According to rVV10, WS3 in P-421m (remark: doubtful: it includes the strain energy of another functional's geometry) has a ΔE relative to P4/nmm of -155.7 meV/atom. At the optB88-vdW level, ZrAg in Pm-3m (remark: doubtful: it includes the strain energy of another functional's geometry) shows a ΔE relative to P4/nmm of 145.6 meV/atom. At the SevenNet-0 (machine-learned potential) level, CuO in Cmce (remark: doubtful: it includes the strain energy of another functional's geometry) shows a ΔE relative to P4/nmm of -49.62 meV/atom. According to LDA, FeSe in P63mc (remark: doubtful: it includes the strain energy of another functional's geometry) has a ΔE relative to P4/nmm of 339.4 meV/atom. At the WC level, tetragonal WO3 in P4/ncc shows a ΔE relative to P4/nmm of -4.48 meV/atom.